First-principles data

DFT (r2SCAN) gives the (211) surface plane of defect chalcopyrite cadmium thiogallate a specific surface energy of 0.6 J m⁻². DFT (r2SCAN) gives the (10-1) surface of Sc5Se6 in C2/m a specific surface energy of 0.5 J m⁻². PBEsol, with the gap widened to HSE06's gives SmKS₂ in R-3m, No. 166 (remark: 4f levels left out) an electronic dielectric constant with a scissor shift to the HSE06 band gap of 4.5 and an ε_static (Eg widened to the HSE06 value) of 14.7. DFT (r2SCAN) gives CuPt₃ in Cmmm, No. 65 a transport spin polarization (negative if minority spins dominate) of 0.00 %, a smallest principal plasma frequency of 6.82 eV, a largest plasma energy ħω_p along any direction of 8.10 eV, a bulk resistivity times mean free path, ρ0λ of 6.1 10⁻¹⁶ Ω m², a resistivity–mean free path product along the most favorable axis of 5.2 10⁻¹⁶ Ω m² and a highest ρλ among the transport axes of 7.4 10⁻¹⁶ Ω m². DFT (r2SCAN) predicts that keithconnite (Pd₂₀Te₇) has a ratio of the two largest principal plasma energies (smaller/larger) of 0.82, a solar absorptance of a flat surface of 43 %, a luminous transmittance in daylight (10 nm film) of 28 %, a plasmonic figure of merit −ε′/ε″ at 800 nm of 0.154, a reflectance R at λ = 800 nm of 59 % and a ΔR between polarizations at 800 nm of 2 points. DFT (r2SCAN) predicts that CdHgO₂ in C2/m, No. 12 has a κL along the highest-κ direction at 300 K (r2SCAN, BTE) of 16.61 W m-1 K-1. r2SCAN+U gives spinel ZnFe2O4 in Fd-3m a bulk modulus B of 184 GPa. Measurements on ZnFe2O4 (Fd-3m) find a bulk modulus of 180 GPa (spinel, powder, 298 K, isothermal, 2nd-order Birch-Murnaghan fit, K'=4 fixed, high-pressure X-ray diffraction). DFT (LDA) predicts that chromium gallium carbide MAX phase has an average volume per atom of 10 Å³/atom. DFT (r2SCAN) predicts that InCuTi₂ in I4/mmm, No. 139 has an average volume per atom of 17 Å³/atom. DFT (r2SCAN) predicts that Li2MnV(PO4)2 in P21/m has a largest site-resolved magnetic moment of 4.20 Bohr magnetons, a μ_0M_s of 0.00 T and a lowest energy among non-FM spin configurations, referenced to FM of -21 meV per magnetic atom. DFT (r2SCAN) predicts that Al₂Zn₃Sr₃ in Cmcm, No. 63 has a shear modulus μ of 23 GPa and a modulus of elasticity in tension of 57 GPa. r2SCAN+rVV10 predicts that AuGeTe in Pmn21 has a formation energy from the elements of 0.0 eV/atom.